RuAgRh$_{2}$ in P3m1, no. 156 | r2SCAN | density of electronic states g(E) within roughly 0.2 eV on either side of the Fermi level 1.310 states/eV per atom | mean Fermi velocity ⟨v$_{F}$⟩ 3.072 10⁵ m/s | Voigt–Reuss–Hill shear modulus 76.56 GPa | VRH Young's modulus 205.6 GPa | elastic stiffness c11 377.6 GPa | elastic stiffness c12 156.4 GPa
NbTi3N4 in P4/mmm, on the lattice of HfTi3N4 | PBE+SOC | density of electronic states g(E) within roughly 0.2 eV on either side of the Fermi level 0.429 states/eV per atom